First-principles data

Ir2CuAgAl4 (space group C222)
functional: r²SCAN-L
ΔH_f: -0.60 eV/atom

NaMgLaAg (space group F4̄3m)
functional: r²SCAN+rVV10
ΔH_f: 0.03 eV/atom

TiMoNi (space group Fmmm)
functional: revTPSS
remark: doubtful: it includes the strain energy of another functional's geometry
ΔH_f: -0.18 eV/atom

Sr₂Ga₂O₅ (space group C2/m)
functional: r2SCAN meta-GGA
ΔH_f: -2.49 eV/atom

NbNi₂ (space group Cmcm)
functional: SevenNet-0 (machine-learned potential)
ΔH_f: -0.23 eV/atom

TaMnIrAl (space group F4̄3m)
functional: DFT-LDA
ΔH_f: -0.60 eV/atom

SrCaHf₂O₆ (space group Imm2)
functional: DFT (PBEsol)
remark: doubtful: two programs disagree under PBEsol
ΔH_f: -3.41 eV/atom

NaGeP (space group R3m)
functional: r2SCAN meta-GGA
ΔH_f: -0.37 eV/atom

Sr₂TiPbO₆ (space group C2/m)
functional: MACE-MPA-0 (machine-learned potential)
ΔH_f: -2.55 eV/atom

Pb3Si5Ge8 (space group R3m)
functional: SG4
remark: doubtful: it includes the strain energy of another functional's geometry
ΔH_f: 0.22 eV/atom

Cu2IrZn (space group P4/mmm)
functional: DFT-LDA
remark: doubtful: it includes the strain energy of another functional's geometry
ΔH_f: -0.08 eV/atom

Hf₂GaO (space group R3m)
functional: DFT-LDA
ΔH_f: -1.56 eV/atom

ScNb₂B₄ (space group Immm)
functional: BEEF-vdW
ΔH_f: -0.82 eV/atom

TiWPtAl5 (space group Pmm2)
functional: DFT (PBEsol)
ΔH_f: -0.41 eV/atom

BiInF₆ (space group R3̄)
functional: HSE06 hybrid DFT
ΔH_f: -2.56 eV/atom

CuAl2Se3I (space group Cm)
functional: SevenNet-0 (machine-learned potential)
ΔH_f: -0.73 eV/atom

Ti2CoAl8 (space group P4/mmm)
functional: HSE06 hybrid DFT
remark: doubtful: it includes the strain energy of another functional's geometry
ΔH_f: -0.40 eV/atom

Au₃N (space group Pm3̄m)
functional: RPA@r²SCAN
ΔH_f: 0.93 eV/atom

CuAu-ordered CuAlSe2 (space group P-4m2)
functional: rMS-RPBEl
ΔH_f: -0.55 eV/atom

LaYCo (space group Immm)
functional: r²SCAN-L
ΔH_f: -0.09 eV/atom

Y2Co3Al (space group R-3m)
functional: HSE06 hybrid DFT
ΔH_f: 0.03 eV/atom

Zr₂NbN₃ (space group P3̄m1)
functional: r2SCAN meta-GGA
ΔH_f: -1.67 eV/atom

Ba₂CuAgO₃ (space group Cm)
functional: rev-vdW-DF2
ΔH_f: -1.75 eV/atom

Sc₆N₃SO₂ (space group C2/m)
functional: DFT-LDA
remark: doubtful: it includes the strain energy of another functional's geometry
ΔH_f: -2.63 eV/atom

Au₂AgCu (space group Immm)
functional: BEEF-vdW
ΔH_f: -0.01 eV/atom

CdHg₂S₂Se (space group Cmc2₁)
functional: optB88-vdW
remark: doubtful: it includes the strain energy of another functional's geometry
ΔH_f: -0.32 eV/atom

Ti4C5 (space group I4/m)
functional: SCAN
remark: doubtful: it includes the strain energy of another functional's geometry
ΔH_f: -0.16 eV/atom

Sb₃Se₂ (space group R3̄m)
functional: DFT (PBEsol)
ΔH_f: -0.12 eV/atom

Li3NbSe2Te2 (space group Cmm2)
functional: DFT-LDA
remark: doubtful: it includes the strain energy of another functional's geometry
ΔH_f: -0.76 eV/atom

Nb₂VRh (space group Ama2)
functional: SevenNet-0 (machine-learned potential)
ΔH_f: -0.22 eV/atom

Ca₃Se₂Te (space group P3̄m1)
functional: DFT-LDA
ΔH_f: -1.95 eV/atom

La₂In₂Si₃Ge (space group P3m1)
functional: r2SCAN meta-GGA
ΔH_f: -0.46 eV/atom